According to r²SCAN, tetragonal HfZrGe2O8 in I-4m2 (-3% biaxial strain in the (100) plane) has a volume of 11.2 Å³/atom.

According to DD-r2SCANH, rhombohedral SbGaS3 in R3c has a calculated band gap of 1.19 eV.